Formula, System, Functional, Remark, Initial-state O 1s binding-energy shift (relative to its element's mean in the defect-free film) [eV], Initial-state O 1s binding-energy shift (relative to the same atom without the defect) [eV]
amorphous InGaZnO4, "O atom (bonded to 2 In, 1 Ga and 1 Zn; to 1 In, 1 Ga and 1 Zn without the defect; 3.63 Å from the defect) at an O vacancy (charge +2; the missing O was bonded to 1 In and 3 Zn; nearest metals Zn at 2.0 Å, In at 2.2 Å, Zn at 2.4 Å, Zn at 2.7 Å and Zn at 3.3 Å)", r2SCAN, "not checked against measurements; a learned potential made the glass; includes a lasting rearrangement of the glass; without the cell's charged background, about 0.2 eV higher per unit of positive charge; with the core hole its sign may differ", 0.26, 0.20